Simulation summary

Crystal & Symmetry & System & Functional & Remark & Density of states within about 0.2 eV of the Fermi level [states/eV per atom] \\
\hline
Cu2CeAg & P6_3/mmc & lattice parameters set to MgCeCu2 values & PBEsol & doubtful: the average over energy may be far from the value at the Fermi level itself, and can even change the other way & 2.057 \\